Computed values

* the reaction CHCOH* → CCOH* + H* on Ir(211): optB88-vdW//rev-vdW-DF2 (remark: the same calculation in rev-vdW-DF2 missed its lab check) intrinsic activation energy of the surface step, from the adsorbed reactant 0.70 eV, ETS relative to the gas-phase reactant -3.19 eV
* the reaction Ti(N(CH3)2)(NH3)* → Ti(N(CH3)2)* + NH3* on N/Ti-terminated TiN(100): RPBE//rev-vdW-DF2 intrinsic activation energy of the surface step, from the adsorbed reactant 0.53 eV
* the reaction cyclo[CCHCH2CH(O)CHCH]* → cyclo[CCHCHCH(O)CHCH]* + H* on Ru(10-15): rev-vdW-DF2 (remark: this method missed its lab check) intrinsic activation energy of the surface step, from the adsorbed reactant 0.47 eV
* splitting of an adsorbed Si2H6 molecule into 2 SiH3 adspecies on Co/Si-terminated CoSi(100): RPBE//rev-vdW-DF2 (remark: it probably has a faster way to split) intrinsic activation energy of the surface step, from the adsorbed reactant 0.61 eV, ETS relative to the gas-phase reactant -0.72 eV
* the reaction SiH2OC(CH3)(CHC(CH3)(O))* → acac* + SiH2* on Mo(110), acac: acetylacetonate: rev-vdW-DF2 (remark: this method missed its lab check) intrinsic activation energy of the surface step, from the adsorbed reactant 0.05 eV
* reaction NH2(a) → NH(a) + H(a) on RhSi(011) in the MnP structure with Si termination (axes b < a < c): r2SCAN+rVV10//rev-vdW-DF2 (remark: the same calculation in rev-vdW-DF2 missed its lab check) intrinsic activation energy of the surface step, from the adsorbed reactant 1.96 eV
* the reaction SiHF* → SiF* + H* on Si-terminated IrSi(011) (axes b < a < c): r2SCAN+rVV10//rev-vdW-DF2 (remark: the same calculation in rev-vdW-DF2 missed its lab check) intrinsic activation energy of the surface step, from the adsorbed reactant 0.62 eV
* elementary step SiCl3CH3* + * → SiCl2CH3* + Cl* on Cu(111): optB88-vdW//rev-vdW-DF2 (remark: the same calculation in rev-vdW-DF2 missed its lab check) intrinsic activation energy of the surface step, from the adsorbed reactant 0.90 eV, ETS relative to the gas-phase reactant 0.36 eV
* the reaction CH3C(C)(CH3)NH2* → CH3C(C)CH3* + NH2* on Ni(111): rev-vdW-DF2 (remark: this method missed its lab check) intrinsic activation energy of the surface step, from the adsorbed reactant 1.05 eV
* elementary step CH3N* + * → CH2N* + H* on W(110): RPBE//rev-vdW-DF2 intrinsic activation energy of the surface step, from the adsorbed reactant 0.62 eV
* elementary step CH3CH2CHCH2* + * → CH3CHCHCH2* + H* on Rh(211): rev-vdW-DF2 (remark: this method missed its lab check) intrinsic activation energy of the surface step, from the adsorbed reactant 0.12 eV, ETS relative to the gas-phase reactant -1.66 eV
* dissociation of adsorbed CH2NH into CHNH* and H* on Si-terminated Mo3Si(110): optB88-vdW//rev-vdW-DF2 (remark: the same calculation in rev-vdW-DF2 missed its lab check) intrinsic activation energy of the surface step, from the adsorbed reactant 0.86 eV, ETS relative to the gas-phase reactant -0.79 eV